Simulation summary

At the HLE17 level, Ti₂RuSi₂ in P4/mbm (-2.4% uniaxial deformation along [100]) shows an electronic density of states near the Fermi level (within about 0.2 eV) of 0.625 states/eV per atom.
At the BLYP level, NaMgSbCl6 in P312 (remark: doubtful) shows a harmonic mean of the directional hole effective masses of 2.781 m_0.
At the PET-OMAD-S+D3(BJ) (machine-learned potential) level, Na3ScCl6 in R-3 (on the lattice of Na3LuCl6) shows a bulk modulus of 21 GPa.
According to DSH, SrB₂S₄ in R3̄ ((0001)-plane biaxial strain: +2%) has a calculated smallest direct gap of 4.873 eV.
According to DFT (r2SCAN), Bi₂GeO₅ in Cmc2₁ has an energy at which optical absorption first reaches 10 per micrometre of 4.355 eV, a reflectivity R(λ = 589 nm) of 15.58 %, a real refractive index (589 nm) of 2.304, an extinction coefficient at 589 nm of 0.000, a real refractive index (193 nm) of 2.176 and an extinction coefficient at 193 nm of 1.151.
At the DFT (PBEsol) level, Zn₆STeSe₄ in C2/m shows an electronic density of states near the Fermi level (within about 0.4 eV) of 0.328 states/eV per atom.
According to HSE06+D3(BJ), Zr3SnSe6Te2 in P1 has a calculated band gap of 0.00 eV.
At the DFT (PBEsol) level, Rb₂MgHgF₆ in Fm3̄m shows an average volume per atom of 15.7 Å³/atom.
According to DFT (PBEsol), Ca2Ge3O8 in C2/m has a m_e* of 0.38 m_0.
According to PET-OMat-S (machine-learned potential), HfIrSn in F4̄3m has a θ_D from elastic constants of 150.2 K.
According to hybrid DFT (HSE06), Pb₄Mg₂Se₅Te in P3̄m1 has a lowest optical phonon frequency at Γ (imaginary shown as negative) of 29.05 cm-1.
At the PET-OMAD-S (machine-learned potential) level, Nb2O5 in C2/m (+1.12% shear strain between [100] and [010]) shows an energy difference ΔE with respect to the unstrained lattice of 0.227 meV atom⁻¹ and a shearing stress of 0.357 GPa.
According to HISS+SOC, Ba3SiAlSn2 in Imm2 has an average volume per atom of 34.3 Å³/atom.
According to SOGGA, Ti₄IrNi₃ in R3̄m ((0001)-plane biaxial strain: -0.8%) has an average volume per atom of 13.3 Å³/atom.
According to DFT (r2SCAN), Ru₃Co₂Al₅ in R3̄m (under 6 GPa pressure) has a reflectivity R(λ = 589 nm) of 40.31 %, a real refractive index (589 nm) of 2.862, an extinction coefficient at 589 nm of 2.065, a real refractive index (193 nm) of 2.482 and an extinction coefficient at 193 nm of 1.388.
According to PBEsol+DMFT, BaRu₂Ge₂ in Fddd ((010)-plane biaxial strain: -1.5%) has a long-time d-shell moment in the paramagnet (maximum over sites) of 0.043 Bohr magnetons, a maximum instantaneous local moment of a d shell of 1.420 Bohr magnetons and a mass enhancement m*/m of 1.120.
According to DFT (r2SCAN), Y2PdAu3Ga4 in P-4m2 has a mass density of 9.976 g cm⁻³, a mean distance to the closest neighbouring atom of 2.663 Å, an a of 4.218 Å, a c lattice constant of 10.79 Å and an avg. 1NN shell distance (Au site) of 2.561 Å.
According to TPSSh, Bi2SbAsS6Se2 in P1 (on the lattice of In2SbAsS6Se2) has a calculated band gap of 2.23 eV.
According to r2SCAN+D3(BJ), C₆H₈N₁₀O₁₀ in P1̄ ((001)-plane biaxial strain: -0.5%) has a m_e* of 4.40 m_0.
At the MACE-MPA-0 (machine-learned potential) level, Mn3B in Pnma shows an enthalpy of formation of -0.31 eV/atom.
According to hybrid DFT (HSE06), Co₅Cu in P6̄m2 (remark: doubtful: it includes the strain energy of another functional's geometry) has an enthalpy of formation of 0.07 eV/atom.
According to hybrid DFT (HSE06), α-tellurium dioxide in P4₁2₁2 has an a of 4.861 Å, a c lattice constant of 7.680 Å, a mass density of 5.843 g cm⁻³, a mean distance to the closest neighbouring atom of 1.870 Å, a min. O–1NN distance of 1.870 Å and a longest center-to-vertex distance in the O coordination polyhedron of 2.113 Å. Experiment gives it a = 4.81, c = 7.613 Å (paratellurite, tetragonal) and a density of 5.9 g/cm³ (paratellurite, single crystal, 293 K).
At the DFT (PBEsol) level, LuGaH₄F₂ in I4/mmm shows an average volume per atom of 14.6 Å³/atom.
According to DFT (PBEsol), BaIrRh₂In₄ in R3̄m ((112̄0)-plane biaxial strain: +3%) has an electronic density of states near the Fermi level (within about 0.2 eV) of 0.549 states/eV per atom, an energy difference ΔE with respect to the unstrained lattice of 15.45 meV atom⁻¹ and a mean in-plane stress (negative in compression) of 3.459 GPa.